Simulation summary

compound & symmetry & theory & result \\
\hline
C$_4$H$_8$N$_2$O & P2$_1$/c & r2SCAN+rVV10 & nearest neighbours (H–N) 1.02 Å; nearest neighbours (C–H) 1.09 Å; nearest neighbours (C–O) 1.24 Å; nearest neighbours (C–N) 1.36 Å \\
UTlCs$_2$Br$_6$ & Pmmn & r2SCAN+U & nearest neighbours (U–Br) 2.89 Å; nearest neighbours (Tl–Br) 3.24 Å; nearest neighbours (Cs–Br) 3.69 Å \\
CoFe$_3$V$_{12}$ & Pmmm & r2SCAN & nearest neighbours (V–V) 2.30 Å; nearest neighbours (V–Fe) 2.58 Å; nearest neighbours (V–Co) 2.59 Å \\
Ga$_2$Au$_2$MgBa & P-3m1 & r2SCAN & nearest neighbours (Au–Ga) 2.60 Å; nearest neighbours (Mg–Au) 2.92 Å; nearest neighbours (Ba–Ga) 3.56 Å \\
TlCuAsO4 & C2/c & r2SCAN+U & nearest neighbours (As–O) 1.66 Å; nearest neighbours (Cu–O) 1.91 Å; nearest neighbours (Tl–O) 2.56 Å \\
NiCo$_3$As$_4$ & Pm & r2SCAN & nearest neighbours (Co–As) 2.30 Å; nearest neighbours (Ni–As) 2.35 Å \\
BiMn2PaO8 & I-4m2 & r2SCAN+U & nearest neighbours (Mn–O) 1.77 Å; nearest neighbours (Pa–O) 2.27 Å; nearest neighbours (Bi–O) 2.34 Å \\
GaAu$_2$Br$_6$ & C2/c & r2SCAN+rVV10 & nearest neighbours (Ga–Br) 2.29 Å; nearest neighbours (Au–Br) 2.47 Å \\
Ag$_5$Pd$_5$Sr$_2$ & Pmmm & r2SCAN & nearest neighbours (Pd–Ag) 2.74 Å; nearest neighbours (Ag–Ag) 2.78 Å; nearest neighbours (Sr–Ag) 3.15 Å \\
RhAcRbO$_3$ & C2/m & r2SCAN & nearest neighbours (Rh–O) 1.97 Å; nearest neighbours (Ac–O) 2.50 Å; nearest neighbours (Rb–O) 2.92 Å \\
EuIrGe3 & I4mm & r2SCAN & nearest neighbours (Ir–Ge) 2.38 Å; nearest neighbours (Eu–Ge) 3.24 Å \\
Mo$_4$W$_8$V & R-3m & r2SCAN & nearest neighbours (W–Mo) 2.68 Å; nearest neighbours (V–W) 2.70 Å; nearest neighbours (W–W) 2.73 Å \\
PbMgRa & P4/nmm & r2SCAN & nearest neighbours (Mg–Pb) 3.08 Å; nearest neighbours (Ra–Pb) 3.73 Å \\
Rb2KIrBr6 & Fm-3m & r2SCAN+rVV10 & nearest neighbours (Ir–Br) 2.48 Å; nearest neighbours (K–Br) 3.01 Å; nearest neighbours (Rb–Br) 3.89 Å \\
Zn$_2$PbTl$_3$F$_9$ & P-3m1 & r2SCAN & nearest neighbours (Zn–F) 1.99 Å; nearest neighbours (Pb–F) 2.42 Å; nearest neighbours (Tl–F) 2.84 Å \\
NpCs$_2$At$_6$ & Fm-3m & r2SCAN+rVV10 & nearest neighbours (Np–At) 3.08 Å; nearest neighbours (Cs–At) 4.27 Å \\
CsMgPdCl6 & C2 & r2SCAN+rVV10 & nearest neighbours (Pd–Cl) 2.33 Å; nearest neighbours (Mg–Cl) 2.43 Å; nearest neighbours (Cs–Cl) 3.40 Å \\
CsCl-type CoSi & Pm-3m & r2SCAN & nearest neighbours (Co–Si) 2.39 Å \\
Sc$_7$Y & Immm & r2SCAN & nearest neighbours (Sc–Sc) 3.14 Å; nearest neighbours (Y–Y) 3.26 Å \\
BePbRbBr$_5$ & C2/c & r2SCAN+rVV10 & nearest neighbours (Be–Br) 2.19 Å; nearest neighbours (Pb–Br) 2.88 Å; nearest neighbours (Rb–Br) 3.25 Å \\
Al$_3$OsGd$_3$Ge$_2$ & P-62m & r2SCAN & nearest neighbours (Os–Al) 2.65 Å; nearest neighbours (Al–Ge) 2.81 Å; nearest neighbours (Gd–Os) 2.91 Å \\
RhNiMg$_2$ & Fm-3m & r2SCAN & nearest neighbours (Mg–Ni) 2.64 Å; nearest neighbours (Mg–Rh) 2.64 Å \\
Ta$_3$TiSe$_6$ & P6$_3$22 & r2SCAN & nearest neighbours (Ti–Se) 2.59 Å; nearest neighbours (Ta–Se) 2.60 Å \\
C$_6$N$_2$Se$_2$S$_2$Cl$_2$ & P2$_1$/c & r2SCAN+rVV10 & nearest neighbours (C–N) 1.31 Å; nearest neighbours (C–C) 1.37 Å; nearest neighbours (C–Cl) 1.72 Å; nearest neighbours (C–S) 1.73 Å; nearest neighbours (N–Se) 1.81 Å \\
CaYZn4 & Immm & r2SCAN & nearest neighbours (Zn–Zn) 2.56 Å; nearest neighbours (Ca–Zn) 3.08 Å; nearest neighbours (Y–Zn) 3.09 Å \\
Al$_9$Ag$_6$La$_2$ & P6/mmm & r2SCAN & nearest neighbours (Ag–Al) 2.68 Å; nearest neighbours (La–Ag) 3.20 Å \\
TaZrBa$_2$S$_6$ & R-3m & r2SCAN & nearest neighbours (Ta–S) 2.42 Å; nearest neighbours (Zr–S) 2.52 Å; nearest neighbours (Ba–S) 3.42 Å \\
Na3Y(PO4)2 & C2/m & r2SCAN & nearest neighbours (P–O) 1.51 Å; nearest neighbours (Y–O) 2.26 Å; nearest neighbours (Na–O) 2.27 Å \\
K2CaV2O7 & P-1 & r2SCAN & nearest neighbours (V–O) 1.66 Å; nearest neighbours (Ca–O) 2.31 Å; nearest neighbours (K–O) 2.68 Å \\
AgTe$_2$ & Pnnm & r2SCAN+rVV10 & nearest neighbours (Te–Te) 2.71 Å; nearest neighbours (Ag–Te) 2.91 Å \\
Co$_3$K$_4$F$_{12}$ & C2/m & r2SCAN+U & nearest neighbours (Co–F) 1.84 Å; nearest neighbours (K–F) 2.65 Å \\
Cu$_3$Ce$_3$Sb$_4$ & I-43d & r2SCAN & nearest neighbours (Cu–Sb) 2.72 Å; nearest neighbours (Ce–Cu) 3.00 Å \\